Simulation summary

[r²SCAN] YZr5N6 [C2/m], neutral interstitial H atom (H_i), 36-atom cell, μi = μi(pure element): formation energy = 1.27 eV
[LDA] Ru3Ge7 [Im-3m], neutral Ru vacancy, 40-atom cell, Ge-rich (remark: doubtful: it includes the strain energy of another functional's geometry): formation energy = 1.01 eV
[r2SCAN+D3(BJ)] TaSn2Pt2Se10 [P-3m1], neutral Ta-on-Sn antisite defect (Ta_Sn), 45-atom cell, μi = μi(pure element): formation energy = -1.19 eV
[GGA-PBEsol] TiFeSi [Pnma], neutral Si vacancy (V_Si), 24-atom cell, μi = μi(pure element): formation energy = 4.52 eV